Calculated properties

At the PBE level, clausthalite (PbSe) shows a K_0 of 47 GPa. As measured, PbSe (Fm-3m) has a bulk modulus of 48.5 GPa.

At the PBEsol level, α-Bi (11-20) (9.2 Å slab) (remark: doubtful: it includes the strain energy of another functional's geometry) shows a surface energy γ of 0.46 J/m^2. Experiment gives Bi (phase not stated) a mean surface energy of 0.5 J/m² (513 K).